[r2SCAN+rVV10 shifted to the HSE06 gap] SmYGeBr2 (P3m1, #156) (remark: 4f levels left out): calculated E_onset − E_g = 0.42 eV, direct absorption edge (α = 10 μm⁻¹) = 0.93 eV, α_direct at λ = 589 nm = 31 per μm, ideal solar cell efficiency η (thickness L = 0.5 μm, direct absorption) = 9.2 %
[DFT (r2SCAN)] Ti6MnSe2 (P-62m): average manganese spin moment with its induced spin polarisation included = 2.35 μ_B
[DFT (r2SCAN)] Rb3CuCd2F9 (C2/m): electron DOS mass m_de = 7.1 m₀, effective density of states at the conduction band edge at 300 K = 4.7e+20 cm⁻³, separation between the lowest conduction band and the next one of the same spin = 1.72 eV, effective mass of a hole (m*_h) = 3.4 m₀, valence-band density-of-states effective mass = 4.8 m₀, valence-band effective DOS at 300 K = 2.6e+20 cm⁻³
[DFT (r2SCAN)] RaSrAmSbO6 (P-1, #2): Am-projected spin moment magnitude from a calculation with spin-orbit coupling = 5.16 μ_B, net spin moment with SOC = 5.83 μB per formula unit
[DFT (r2SCAN)] NbCoRhCu (F-43m, #216): imaginary part of the interband dielectric function at 0.5 eV = 50, imaginary part of the interband dielectric function at 0.75 eV = 40, imaginary part of the interband dielectric function at 1 eV = 32, imaginary part of the interband dielectric function at 1.25 eV = 33, imaginary part of the interband dielectric function at 1.5 eV = 33, imaginary part of the interband dielectric function at 2 eV = 29
[DFT (r2SCAN)] Dy6Ni2Sn (Immm, #71): shear modulus = 24.9 GPa, Young's modulus E = 65.6 GPa, Poisson's coefficient ν = 0.32, ρ = 8.88 g/cm^3, bulk modulus = 60.3 GPa, universal elastic anisotropy index = 0.05
[DFT (r2SCAN)] Nb4Ir5Sb5 (I-4): shear modulus = 67.2 GPa, Young's modulus E = 178 GPa, Poisson's coefficient ν = 0.32, ρ = 10.9 g/cm^3, bulk modulus = 167 GPa, universal elastic anisotropy index = 0.12
[DFT (r2SCAN)] Sc5MgCu4 (P4/mmm, #123): bare intraband plasma frequency ħω_p = 4.50 eV, minimum principal-axis bare plasma energy ħω_p,min = 3.80 eV, lowest plasmon energy = 12.84 eV, plasmonic quality factor −ε_1/ε_2 at 633 nm = 0.43, percentage of solar radiation absorbed by an opaque slab = 41 %, visible light transmittance of a 10 nm film = 44 %